First-principles data

formula  space group  case  method  result
Sn$_{2}$ScLiO$_{6}$  R3, no. 146  -  evGW@r2SCAN  computed band gap 5.16 eV
BiPd$_{2}$Te  P$\bar{6}$m2, no. 187  -2.4% uniaxial strain along [1-100]  PBEsol  electronic DOS in a window of about ±0.2 eV centered on the Fermi energy 0.501 states/eV per atom; mean magnitude of the group velocity on the Fermi surface 5.965 10⁵ m/s; strain energy per atom 2.157 meV per atom; σ$_{uniaxial}$ (tensile > 0) -1.341 GPa